- ThPdAs₂ in P4/nmm, #129: DFT (r2SCAN) (remark: the magnetic order is undecided) maximum local magnetic moment 0.10 μ_B, magnetisation μ0M 0.02 T, absolute value of the spin polarization at EF 7 %, energy change from FM to the most stable non-FM ordering 1.4 meV per magnetic atom
- Ruddlesden-Popper barium orthostannate in I4/mmm, #139: an optimally tuned hybrid (PBE-based) tuned amount of Fock exchange in the short range 23.4 %, spread of the WF selected for tuning 1.52 Å²